Computed values

- Sn8AuAg (C222, no. 21): r2SCAN+SOC enthalpy of formation 0.09 eV/atom
- Mg2SnO4 (Pbam): MACE-MPA-0 (machine-learned potential) mean atomic volume 11.5 Å^3/atom
- C49 ZrSi2, at 12 gigapascals: PBEsol (remark: without LO-TO splitting) highest optical phonon frequency at Γ 485 cm⁻¹
- V3HfC2N2 (P3m1, no. 156): r²SCAN near-Fermi-level density of states (DOS, window half-width ≈ 0.2 eV) 0.681 states/eV per atom
- TeSe2 (C2/m), +2% uniaxial strain along [001]: HSE06+D3(BJ) calculated energy band gap 0.28 eV
- Al2MgTe4 (I-4, no. 82): r²SCAN mean atomic volume 32.9 Å^3/atom
- MnScAgCl6 (P312, no. 149): TASK maximum site-projected spin moment 4.629 Bohr magnetons
- stannite Cu2HgGeTe4 (I-42m): SevenNet-0 (machine-learned potential) lowest optical phonon frequency at Γ (imaginary shown as negative) 38.03 cm⁻¹
- Ga2Li2S2TeSe (C2, no. 5): DD-RSH-CAM+SOC calculated energy band gap 3.71 eV
- MnLaSi3 (I4mm, no. 107): HSE06 mean atomic volume 17.3 Å^3/atom
- MoK2F5 (P4/mmm, no. 123): r2SCAN+SOC (remark: not the ground state) net magnetic moment μ 0.37 μB/atom
- monoclinic BiBa2SbO6: r²SCAN enthalpy of formation -2.24 eV/atom